Computed values

Compound  Symmetry  Case  Theory  Work function [eV]
(103) InAgSbS4 surface  Imma  outermost layer 3 S, subsurface S  r²SCAN  5.95
(111) half-Heusler NiScSb surface  -  outermost layer Sb, subsurface Ni  r²SCAN  4.97
(10-11) Cr3NiAg2Se8 surface  R-3m  outermost layer half a layer of Se, subsurface Se  r²SCAN  5.66
(101) Mn3Ba2Sb2O2 surface  I4/mmm  outermost layer Sb, subsurface Mn  r²SCAN  3.05
(111) cubic antiperovskite Ni3MgC surface  -  outermost layer MgNi3, subsurface C  r²SCAN  4.62
(100) A-site-ordered perovskite Ru4Cu3LaO12 surface  -  outermost layer LaCu3O4, subsurface 2 O  r²SCAN  3.54
(021) Rh5RuY6 surface  Cmmm  outermost layer Rh, subsurface Y, Rh, Y and Ru  r²SCAN  3.40
(112) BiGaPt2Ti2 surface  I-42d  outermost layer half a layer of Ti, subsurface GaBi  r²SCAN  3.87
SrBi2SnS6  R3  (10-11) surface, ending in half a plane of S over Sn  r²SCAN+rVV10  5.87
Hf3GaN  Cmcm  (001) surface, ending in HfGa over Hf  r²SCAN  3.98
Y4Ni3Cu  Pmm2  (011) surface, ending in Y over Ni, Ni, Y and Y  r²SCAN  3.37
(001) Sc4GeTe3 surface  I4/mmm  outermost layer Sc2GeTe, subsurface Sc  r²SCAN  3.58
(103) Au2GdSi2 surface  I4/mmm  outermost layer Au, subsurface Si  r²SCAN  4.31
(001) Zr4CO surface  P2/m  outermost layer O, subsurface Zr  r²SCAN  3.52
(001) Ti8ON4 surface  P-4m2  outermost layer Ti, subsurface O  r²SCAN  2.92
(001) Pd7MnP2 surface  I4/mmm  outermost layer 2 Pd, subsurface P  r²SCAN  5.01